Simulation summary

Task: estimate the r2SCAN+rVV10 result for tricarbonyl(1,3-cyclohexadiene)ruthenium adsorbed on a full inhibitor layer of pyridine (bound by pyridine → C5H4N* + ½ H2; 4.7 per nm²) on clean Cu(111) (1.48 nm² cell).
Answer: d(C_mol···H_inh), shortest 2.67 Å, height of the precursor Ru atom above the topmost heavy atom of the undisturbed layer 3.7 Å and adsorbate net charge from Bader analysis -0.02 e

Task: estimate the r2SCAN+rVV10 result for the reaction C4H11O3Si* + H2 → Si(nBu)(OH)3 + H* at a full inhibitor layer of butyltrihydroxysilane (bound by Si(nBu)(OH)3 → SiC4H11O3* + H*; 2.8 per nm²) on methylated amorphous SiO₂ as a model for SiOCH, with 2.8 Si–CH₃ nm⁻² and 1.4 OH nm⁻² (1.45 nm² cell) (remark: one patch of a glass that a learned potential made; the slab may have a lower form).
Answer: Bader partial charge on the reacting Si atom in the transition-state structure 3.17 e and Bader partial charge on the reacting O atom in the transition-state structure -1.57 e

Q: What does rev-vdW-DF2//r2SCAN+rVV10 give for HfCl4 adsorbed on a full inhibitor layer of 1-hexyne (bound by BuCCH + OH* → C6H9* + H2O; 5.0 per nm²), less one molecule per cell, on amorphous HfO₂ with 6.7×10¹⁴ OH/cm² (1.19 nm² cell) (remark: not checked against measurements; it binds more strongly between the inhibitors; one patch of a glass that a learned potential made)?
A: The ΔE_ads for the molecularly adsorbed state (negative = stable) is -0.51 eV.

Q: What does transition-state theory on r2SCAN+rVV10 give for the reaction [C6H6N]* + AlCl3 → Cl* + [C6H6N]AlCl2* at a full inhibitor layer of aniline (bound by aniline → C6H6N* + ½ H2; 2.7 per nm²) on clean W(110) (1.48 nm² cell, gas at 10 Pa) (remark: not checked against measurements; with estimated vibrations)?
A: The activation energy for reaction out of the adsorbed state from the Arrhenius equation at 250 °C is 1.33 eV, the log10 of the prefactor of the reaction from the adsorbed state in s⁻¹ at 250 °C is 13.1, the log10 of the rate constant from the adsorbed state in s⁻¹ at 250 °C is 0.3, the log10 of the reverse rate constant in s⁻¹ at 250 °C is 3.1 and the log10 of the site-normalised forward rate (s⁻¹) at 250 °C, reverse step neglected is 0.3.

Q: What does transition-state theory on optB88-vdW//r2SCAN+rVV10 give for the reaction [C3H7O]* + MoO2Cl2 → Cl* + [C3H7O]MoO2Cl at a full inhibitor layer of isopropanol (bound by iPrOH → C3H7O* + ½ H2; 5.0 per nm²), less one molecule per cell, on TiN(100) (clean surface) (1.78 nm² cell, gas at 10 Pa) (remark: not checked against measurements; with estimated vibrations)?
A: The activation energy for reaction out of the adsorbed state from the Arrhenius equation at 400 °C is 0.59 eV, the log10 of the rate constant from the adsorbed state in s⁻¹ at 400 °C is 8.8 and the log10 of the probability of reaction per gas-surface collision at 400 °C is 0.0.

Task: estimate the transition-state theory on rev-vdW-DF2//r2SCAN+rVV10 result for the reaction HfI4 → HfI4* (between the inhibitors) at a full inhibitor layer of 3-hexyne (bound by hexyne → C6H9* + ½ H2; 3.2 per nm²), less one molecule per cell, on bare Ru(0001) (1.57 nm² cell, gas at 10 Pa) (remark: not checked against measurements; from a constrained structure, not a true saddle; the inhibitors move aside, over an unknown barrier; the top may be a constrained point on the way into the layer; with estimated vibrations).
Answer: log10 of the net turnover frequency in s⁻¹ at 350 °C, neglecting competing reactions -2.0

Task: estimate the transition-state theory on ωB97M-V//r2SCAN+rVV10 result for MoCl5 adsorbed on β-phase Si₃N₄ (0001) facet with areal densities [Si-H] = 6.0 nm⁻² and [NH] = 6.0 nm⁻² (1.50 nm² cell, gas at 10 Pa) (remark: not checked against measurements; includes a rearrangement of the surface; the adsorbed molecule has a nearly broken bond).
Answer: log10 of the equilibrium site occupancy (fraction of sites) by the intact molecule at 250 °C, neglecting reactions 0.0